First-principles data

formula & symmetry & system & theory & remark & substitutional energy [eV] \\
\hline
ordered Ta₀.₅Nb₀.₅MoCo₄ & P3m1 & substitutional Cr on the Mo site (Cr_{Mo}) (next to 12 Co, 3 Mo and 1 Ta), site fraction 1/6 & r²SCAN & doubtful: it includes the strain energy of another functional's geometry & 0.32 \\
Ti3Se4Te2 & P-3m1 & P substituting for Te, 1 in 8 & MACE-MPA-0 (machine-learned potential) & doubtful: it includes the strain energy of another functional's geometry & 0.31 \\
ordered YSc₀.₅In₀.₅N₂ & I-4m2 & substitutional Sn on the In site (Sn_{In}), site fraction 1/4 & PET-MAD-S 1.6 (machine-learned potential) & - & 0.35 \\
ordered Mg₀.₅Zn₀.₅O & Cm & substitutional Sn on the Zn site (Sn_{Zn}) (site 2 of 3), site fraction 1/6 & r²SCAN & doubtful: it includes the strain energy of another functional's geometry & 2.27 \\
A15 Nb₃Ga & - & substitutional Si on the Ga site (Si_{Ga}), site fraction 1/8 & r²SCAN & doubtful: it includes the strain energy of another functional's geometry & -0.64 \\
tetragonal CsO2 & I4/mmm & Rb substituting for Cs, 1 in 8 & PET-OMat-S (machine-learned potential) & - & 0.13 \\
CdHg₂Te₃ & C2 & substitutional Mg on the Hg site (Mg_{Hg}), site fraction 1/8 & r²SCAN & - & -1.39 \\
Ti2Ag & I4/mmm & Au substituting for Ag, 1 in 9 & r²SCAN & - & -1.02 \\